{"compound": "gaseous SnMe(NH2)3⁻", "system": "doublet, anion of: triamido(methyl)tin", "method": "ωB97X-D3(BJ)", "remark": "the ion is at best metastable", "widest angle at tin between two Sn–N bonds [degrees]": 163}